Calculated properties

crystal & symmetry & case & theory & remark & static dielectric constant & experiment \\
\hline
LaLuNb2O8 & Cm & biaxial ε∥ = -2%, (001) plane & r2SCAN & - & 35.5 & - \\
Rb2OsO2F4 & C2/m & under +1.5% shear between [010] and [100] & PBEsol & doubtful & 8.6 & - \\
ZrTiN2O & Fmm2 & - & PBEsol & doubtful: it relaxed to a cell whose proportions differ from the given one's by over 8% & 25.0 & - \\
Cs2NaIrCl6 & Fm-3m & +1.6% uniaxial strain parallel to [110] & r2SCAN+D3(BJ) & - & 6.0 & - \\
CsYBiH & P3m1 & - & PBEsol & - & 9.6 & - \\
NaAg3HfS4 & P-43m & - & r2SCAN & - & 6.8 & - \\
Bi2In2S5O & P1 & -1.5% biaxial strain in the (010) plane & r2SCAN & - & 40.1 & - \\
Rb2HfCl6 & R-3 & - & PBEsol & - & 8.6 & - \\
Lu2O3 & P-3m1 & under 8 GPa & r2SCAN & - & 16.5 & Lu2O3 (cubic, Ia-3) at ambient pressure: static permittivity = 12.5 (bulk value) \\
Ac3LuO6 & Cm & - & r2SCAN & - & 22.1 & - \\
NaAu2AlF6 & R-3 & with the lattice vectors of NaAg2AlF6 & PBEsol & doubtful & 10.3 & - \\
PtSiS & Pca21 & under 5 GPa & r2SCAN & - & 17.2 & - \\
Rb3TeF & Pm-3m & - & r2SCAN & - & 8.7 & - \\
RbIrS2 & P-3m1 & - & PBEsol & - & 11.0 & - \\
MgCdSi2P4 & I-4 & - & PBEsol & - & 12.3 & - \\
ordered Mg0.5Zn0.5O & R3m & under 4 GPa & AM05 & - & 7.2 & - \\